Calculated properties

1. thermal ALD of Mo on Mo(110) from MoBr4, then O2, doses: 10 Pa for 2 s then 100 Pa for 10 s, with 5 s purges: a mean-field microkinetic model on RPBE//rev-vdW-DF2 (worse than guessing on published processes) (remark: this model missed its lab check; the growth of metal is probably false, as such processes give oxides; saturation is unsure, as dense layers rebuild the surface; no growth of Mo; that may be false, as this functional puts deposition too far uphill) net Mo GPC at 300 °C 0.00 atoms/nm²